DFT results

V4FeP (No. 97) was studied in r2SCAN, where its crystal density equals 6.40 g/cc, its E_coh per atom equals 4.88 eV per atom and its N(EF) equals 0.615 per eV per atom.

Within r2SCAN+rVV10, Cs5S2Cl (No. 19) is found to have a magnetic moment per atom of 0.0 μB per atom.

Within PBE, BeIn2Te4 (No. 121) is found to have a magnetic moment per atom of 0.0 μB per atom.

Within HSE06, AcCl2F (No. 12) is found to have a calculated smallest direct gap of 6.60 eV.